When an O atom (bonded to 1 In, 1 Ga and 2 Zn at 1.87 to 2.30 Å) in low-density amorphous InGaZnO4 (5.53 g/cm³) (quenched sample no. 4, free of defects) is calculated with HSE06 on r2SCAN geometries (remark: such values missed their lab check; a learned potential made the glass), the electric quadrupole coupling constant C_Q of the O-17 nucleus is -1.99 MHz.
We ran r2SCAN on an extra Cs atom in amorphous SiO2 (charge +1, mean over cells' lowest sites) (remark: a learned potential made the glass) and found that its Bader charge on the Cs atom is 0.94 e and its total spin moment M_tot is 0 μB.
We ran optB88-vdW//rev-vdW-DF2 on Pt(MeCp)(CH2)(CH3)2 adsorbed on Si-terminated PtSi(011) (axes b < a < c) (remark: the same calculation in rev-vdW-DF2 missed its lab check) and found that its formation energy w.r.t. Pt(s) + CH4(g) + H2(g) is 7.46 eV.
When Al-terminated C15 Al2La(111) with a flat, clean surface (cleavage plane chosen to leave the surface layer 1.76 Å above the adjacent (La) layer, primitive (1×1) cell) is calculated with r2SCAN (remark: not checked against measurements), the electron band-switching probability on reflection is 0.19.
When a free-standing (110) film of 8 cation layers cut from polar orthorhombic (Pca21) Hf0.5Zr0.5O2 (polar axis c, Hf and Zr in alternate planes, bare) is calculated with PBEsol on r2SCAN+rVV10 geometries (remark: not checked against measurements), the surface energy σ (mean of both faces) is 1.6 J m⁻², the total energy relative to the bulk m-phase (P21/c) is 512.8 meV per cation, the parent-crystal ΔE vs. bulk monoclinic (P21/c) is 55.8 meV per cation and the absolute value of the vacuum-level discontinuity across the film is 0.01 eV.
When the reaction WF6 → WF5* + F* at a full inhibitor layer of bis(dimethylamino)dimethylsilane (bound by SiMe2(NMe2)2 + H* → SiC4H12N* + C2H7N; 2.1 per nm²), less one molecule per cell, on amorphous SiO2 film surface with an areal OH density of 4.1/nm² (A = 1.45 nm² per cell) is calculated with rev-vdW-DF2//r2SCAN+rVV10 (remark: not checked against measurements; one patch of a glass that a learned potential made; the reference layer relaxed to a lower form; the slab has a lower form), the transition-state energy relative to the separated reactants is 1.54 eV, the surface reaction barrier starting from the adsorbed state is 1.86 eV and the inhibitor-induced shift in transition-state energy (inhibited minus uninhibited surface, each at its best site) is 1.00 eV.
When gaseous AsH2(tBu) is calculated with PBE0-D3(BJ), the As-H bond distance, center to ligand is 1.522 angstrom, the As-C bond distance, center to ligand is 1.999 angstrom, the intrinsic atomic orbital (IAO) charge of the central As atom is 0.17 e and the QTAIM charge on the central As is 0.78 e.
When interstitial Ni in 2H-MoS2 (space group P63/mmc) is calculated with r2SCAN+rVV10 with HSE06 band edges (remark: a lower state may be missing; such peaks were too low in GaN), the free-to-bound emission peak (radiative electron capture, initial q = +1) is 1.27 eV.
When the Langmuir–Hinshelwood step H2O* + F* → HF* + OH* on the (110) surface of Mo precovered with 10.7 F per nm² (in-plane cell area 1.12 nm²) is calculated with harmonic transition-state theory on RPBE//rev-vdW-DF2 (remark: an adsorbed state may be short-lived; the layer has a lower arrangement that the search missed; the layer rearranges into a higher form than its reference, and a lower one may exist), the log10 of the site-normalized backward rate constant in s⁻¹ at unit coverages, 300 °C is 12.3.
When interstitial F at the coincidence interface of C54 TiSi2(001) with Si-terminated 3C-SiC(111) (solute coverage of one atom per 0.59 nm², surface unit cells matched 3:7, relative rotation 10.7°, 1.6% and 1% strain on SiC, a < b < c setting) is calculated with PBEsol (remark: not checked against measurements; an idealized interface, with no sites tried inside the SiC), the segregation energy of the most favorable segregation site, with respect to an interstitial site in bulk TiSi2 (negative for binding) is -1.83 eV.
We ran HSE06 on r2SCAN geometries on an O atom (bonded to 1 Ga and 2 Zn at 1.81 to 1.93 Å) in amorphous In-Ga-Zn oxide (In:Ga:Zn = 1:1:2) (defect-free, quenched sample 6) (remark: such values missed their lab check; a learned potential made the glass) and found that its electric quadrupole coupling constant C_Q of the O-17 nucleus is 4.57 MHz.
We ran scalar-relativistic Hartree-Fock on an isolated Mn⁰–In⁰ atom pair (lowest electronic state found, classical scattering, repulsive part of the potential, vs. center-of-mass energy) (remark: not checked against measurements) and found that its momentum-transport cross section for collisions at 100 eV is 4.60 Å², its momentum-transport cross section for collisions at 300 eV is 2.74 Å², its momentum-transport cross section for collisions at 1000 eV is 1.43 Å² and its momentum-transport cross section for collisions at 3000 eV is 0.763 Å².